Simulation summary

an isolated pair of neutral F and Si atoms (lowest electronic state found, relative to the separate atoms) was studied in scalar-relativistic PBE0 (remark: not checked against measurements), where its energy relative to the separated atoms at R = 0.1 Å equals 9480.3 eV, its energy relative to the separated atoms at R = 0.125 Å equals 6658.8 eV, its energy relative to the separated atoms at R = 0.15 Å equals 4925.7 eV, its energy relative to the separated atoms at R = 0.2 Å equals 2962.2 eV, its energy relative to the separated atoms at R = 0.25 Å equals 1894.4 eV and its energy relative to the separated atoms at R = 0.3 Å equals 1255.1 eV.
Ca on Si's site in 4H-SiC (P63mc) (4H polytype, quasi-cubic (k) Si site, charge -2, no free-carrier scattering, 1e20 defects/cm³) was studied in HSE06 (partly with r²SCAN force constants) + T-matrix and Boltzmann transport (remark: the same calculation in r2SCAN missed its lab check on dopants that give free carriers; from a small supercell, whose images affect the defect strongly), where its mean phonon-defect scattering rate at 2 THz (mass perturbation only) equals 0.013 ns⁻¹, its mean phonon-defect scattering rate at 3 THz (mass perturbation only) equals 0.074 ns⁻¹, its mean phonon-defect scattering rate at 4 THz (mass perturbation only) equals 0.27 ns⁻¹, its mean phonon-defect scattering rate at 6 THz (mass perturbation only) equals 2.1 ns⁻¹, its mean phonon-defect scattering rate at 8 THz (mass perturbation only) equals 17 ns⁻¹ and its mean phonon-defect scattering rate at 12 THz (mass perturbation only) equals 19 ns⁻¹.
Within GGA-PBEsol, wurtzite AlN with In on 16.7% of the cation sites, with the dopants filling adjacent basal planes in turn (stress-free, Al40In8N48 cell) (remark: the same calculation in r2SCAN+rVV10 missed its lab check) is found to have an ε∞ (E ⊥ c) of 5.00 and an optical dielectric constant along the c-axis of 5.28.
The 9 non-hydroxyl O atoms (those within 4 Å of the defect) at interstitial H (charge +1; as a hydroxyl; nearest metals In at 2.6 Å, In at 2.7 Å, In at 2.7 Å, Zn at 2.7 Å and Zn at 3.6 Å) in low-density amorphous structure of InGaZnO4 at 5.24 grams per cubic centimetre was studied in r²SCAN (remark: not checked against measurements; a learned potential made the glass; without the cell's charged background, about 0.2 eV higher per unit of positive charge), where its mean O 1s binding energy shift in the initial-state approximation, relative to the same atoms without the defect equals 0.21 eV.
Within a collision-limit estimate on ωB97M(2)//PBE0-D3(BJ) with Lindemann falloff, the gas-phase reaction CH3C(CH3)NCCH → CH3CNCCH + CH3 (remark: not checked against measurements) is found to have a decadic logarithm of the maximum rate coefficient in s⁻¹ at 300 °C in 100 Pa of N2 of -17.2.
Within GGA-PBEsol, Rh(111) with Mo in a quarter of its top layer (remark: the added element's arrangement is assumed) is found to have a d-band center of surface-layer Mo relative to the Fermi level of -0.64 eV and a d-band center of surface-layer Rh relative to the Fermi level of -1.93 eV.
HCl(ads) on the mixed Mo–Si termination of tetragonal MoSi2(110) was studied in detailed balance with unit sticking on rev-vdW-DF2 (remark: this method missed its lab check on binding energies; some starts fell apart, so it may be short-lived), where its log10 of the desorption rate constant in s⁻¹ at 200 °C equals 9.6, its log10 of the desorption rate constant in s⁻¹ at 300 °C equals 10.4 and its log10 of the desorption rate constant in s⁻¹ at 400 °C equals 10.9.
Within ωB97M-V//ωB97X-D3(BJ), gaseous Mg(SH) (name: (sulfanyl)magnesium) (remark: not checked against measurements) is found to have an ionisation energy (vertical) of 7.21 eV, an ionization energy (adiabatic) of 7.19 eV, a vertical electron affinity (VEA) of 1.34 eV, an adiabatic electron affinity of 1.47 eV and a vertical detachment energy (VDE) of the anion of 1.51 eV.